Simulation summary

[DFT-HSE06] K₂CaTiO₄ (Pbcm): computed E_g^dir = 4.97 eV